Computed values

Task: estimate the PBEsol on r2SCAN geometries result for Ti substituting for Cu at the (111) coherent twin boundary in Cu (No. 225) (remark: not checked against measurements).
Answer: E$_{seg}$ at the site nearest the fault plane, negative for binding 0.028 eV and ΔE$_{seg}$ (most favorable site near the fault, negative = segregation favored) -0.010 eV

Task: estimate the r2SCAN meta-GGA result for Ru-site Re at the energy barrier top for 1/3[1$\bar{1}$00] shear on (0001) in Ru (No. 194) (remark: not checked against measurements; the reference site may not be converged).
Answer: E$_{seg}$ at the site nearest the fault plane, negative for binding 0.048 eV, ΔE$_{seg}$ (most favorable site near the fault, negative = segregation favored) -0.048 eV and change in fault energy per 1% of sites, estimated for a dilute random solid solution 0.9 mJ/m²

Task: estimate the r2SCAN meta-GGA result for one S atom replacing one C atom at the (4,2)-type single Shockley SF on (0001) in SiC (No. 186) (6H polytype, Zhdanov notation read towards the Si face, charge state 0) (remark: not checked against measurements; the charge may not stay on the guest; a lower structure may be missing).
Answer: E$_{seg}$ at the site nearest the fault plane, negative for binding -0.108 eV and ΔE$_{seg}$ (most favorable site near the fault, negative = segregation favored) -0.433 eV

Task: estimate the HSE06 on r2SCAN geometries result for Ti_Ga at the PSF on the (11$\bar{2}$0) plane in GaN (No. 186) (R = 1/2[1$\bar{1}$01], q = +1) (remark: not checked against measurements).
Answer: E$_{seg}$ at the site nearest the fault plane, negative for binding -0.090 eV and ΔE$_{seg}$ (most favorable site near the fault, negative = segregation favored) -0.104 eV

Task: estimate the PBEsol on rescaled r2SCAN geometries (VASP) result for O_Ge at the (111) extrinsic stacking fault in Ge (No. 227) (in the q = 0 charge state) (remark: not checked against measurements).
Answer: E$_{seg}$ at the site nearest the fault plane, negative for binding -0.071 eV and ΔE$_{seg}$ (most favorable site near the fault, negative = segregation favored) -0.090 eV

Task: estimate the RPBE on r2SCAN geometries result for scandium on an aluminum site at an antiphase domain boundary lying on (110) in RuAl (No. 221) (R = 1/2[1$\bar{1}$1], after in-plane sliding away from the ideal structure) (remark: not checked against measurements).
Answer: E$_{seg}$ at the site nearest the fault plane, negative for binding -0.296 eV

Q: What does rev-vdW-DF2 give for Cu in place of one Co atom 0.1 Å below the Co/Si-terminated CoSi(100) surface (remark: this method missed its lab check on pure metals)?
A: The energy of segregation from the corresponding site 4.3 Å deep to this site (negative if favorable) is -0.93 eV.

Q: What does HSE06 on r2SCAN geometries (VASP) give for interstitial Na at the I3 (T2) stacking fault on (0001) in Si (P63/mmc) (charge +1) (remark: not checked against measurements)?
A: The ΔE$_{seg}$ (most stable site in or adjacent to the fault, < 0 if bound) is 0.008 eV.

Q: What does r2SCAN meta-GGA give for C_N at the PSF on the (11$\bar{2}$0) plane in AlN (No. 186) (R = 1/2[1$\bar{1}$01], q = -1) (remark: not checked against measurements)?
A: The E$_{seg}$ at the site nearest the fault plane, negative for binding is 0.061 eV and the ΔE$_{seg}$ (most favorable site near the fault, negative = segregation favored) is -0.009 eV.

Q: What does RPBE on r2SCAN geometries give for Al-site Se at the energy barrier top for 1/6[11$\bar{2}$] shear on (111) in Al (No. 225) (remark: not checked against measurements)?
A: The E$_{seg}$ at the site nearest the fault plane, negative for binding is -0.192 eV.

Q: What does r2SCAN meta-GGA give for niobium on an aluminum site at an antiphase domain boundary lying on (112) in NiAl (No. 221) (rigid-body shift (1/2)[11$\bar{1}$]) (remark: not checked against measurements)?
A: The E$_{seg}$ at the site nearest the fault plane, negative for binding is -0.454 eV.

Q: What does r2SCAN meta-GGA give for Zn_Ga at the ISF on the (111) plane in GaAs (No. 216) (in the q = -1 charge state) (remark: not checked against measurements)?
A: The dopant segregation energy at the site closest to the fault plane, taken from the side of the polar fault with the lower dopant energy, negative values meaning segregation is favored is 0.013 eV and the dopant segregation energy at the most favorable site near the fault, taken from the side of the polar fault with the lower dopant energy, negative values meaning segregation is favored is 0.003 eV.

Q: What does PBEsol on rescaled r2SCAN geometries (VASP) give for boron on a gallium site at an antiphase domain boundary lying on (110) in GaSb (No. 216) (in the q = 0 charge state) (remark: not checked against measurements)?
A: The E$_{seg}$ at the site nearest the fault plane, negative for binding is -0.194 eV.

Task: estimate the PBEsol on r2SCAN geometries result for Pt-site Al at the energy barrier top for 1/6[11$\bar{2}$] shear on (111) in Pt (No. 225) (remark: not checked against measurements).
Answer: E$_{seg}$ at the site nearest the fault plane, negative for binding 0.008 eV and ΔE$_{seg}$ (most favorable site near the fault, negative = segregation favored) -0.044 eV

Q: What does RPBE on r2SCAN geometries give for Ta substituting for Al at the (111) superlattice intrinsic stacking fault (SISF) in Al$_3$Sc (No. 221) (rigid-body shift (1/3)[$\bar{1}$$\bar{1}$2]) (remark: not checked against measurements)?
A: The E$_{seg}$ at the site nearest the fault plane, negative for binding is -0.154 eV and the ΔE$_{seg}$ (most favorable site near the fault, negative = segregation favored) is -0.154 eV.

Q: What does PBEsol on r2SCAN geometries give for Ti substituting for B at the (111) coherent twin boundary in BN (No. 216) (rotational twin, charge state +1) (remark: not checked against measurements)?
A: The dopant segregation energy at the site closest to the fault plane, taken from the side of the polar fault with the lower dopant energy, negative values meaning segregation is favored is -0.038 eV and the dopant segregation energy at the most favorable site near the fault, taken from the side of the polar fault with the lower dopant energy, negative values meaning segregation is favored is -0.363 eV.